Calculated properties

Cr3Rh4 (I4/mmm), (100) surface, 3.9 Å film by DFT-LDA → workfunction 4.40 eV
La2SbSe(11-20) surface (R-3m, no. 166), 4.4 Å thin film by HSEsol → workfunction 2.85 eV
RuPt (P4/nmm), (110) surface, 3.8 Å film by HSEsol → workfunction 5.47 eV
ScAu2Al (Fm-3m), (110) surface, 9.2 Å film by r2SCAN meta-GGA → workfunction 4.11 eV
plutonium (Pu) (Fddd, no. 70), (010) surface, 12.4 Å thin film by r²SCAN+SOC → workfunction 3.16 eV
Rh8V(110) surface (I4/mmm, no. 139), 11.3 Å thin film by DFT (PBEsol) → workfunction 4.99 eV
CuAg(001) surface (P21/m, no. 11), 12.0 Å thin film by r2SCAN meta-GGA → workfunction 4.33 eV
Sc2CoSiGe (C2/m), (010) surface, 5.9 Å film by GAM → workfunction 3.75 eV
Ni5Pd4Fe4, (100)-oriented film, approximately 9 Å thick, indexed in the unit cell of the ordered structure by DFT (PBEsol) → workfunction 4.64 eV
Rh2SrSiGe(110) surface (P4/nmm, no. 129), 4.2 Å thin film by r2SCAN meta-GGA → workfunction 3.56 eV
Ga2InNi2(10-10) surface (P-3m1, no. 164), 11.0 Å thin film by r²SCAN+rVV10 → workfunction 4.82 eV
InZnZr2, (100)-oriented film, ~11 Å thick ({110} of the parent tetragonal lattice) by HSE06 hybrid DFT → workfunction 3.92 eV
WCrN2(11-20) surface (R3m, no. 160), 7.1 Å thin film by DFT (PBEsol) (remark: not the ground state; doubtful) → workfunction 4.55 eV
HfPd2Au6, (100) film, about 12 Å thick (on the ordered crystal's own axes) by HSE06 hybrid DFT → workfunction 4.55 eV
Al3V5(100) surface (I-4m2, no. 119), 3.7 Å thin film by WC → workfunction 3.80 eV
Sb3Te2Se2(110) surface (C2/m, no. 12), 12.2 Å thin film by r2SCAN meta-GGA → workfunction 4.23 eV